First-principles data

Q: What does r2SCAN+rVV10 shifted to the HSE06 gap give for C10H24BrN2NaO5 in C2, no. 5?
A: The onset of direct absorption at 1 per μm is 6.50 eV, the calculated onset above band gap is 0.07 eV, the onset of direct absorption at 10 per μm is 6.77 eV, the direct absorption at 589 nm is 0.00 per μm and the efficiency of an ideal solar cell 0.5 μm thick by direct absorption is 0.0 %.

Task: estimate the r2SCAN+rVV10 result for SrNiSb in P63/mmc, no. 194.
Answer: bulk modulus 64 GPa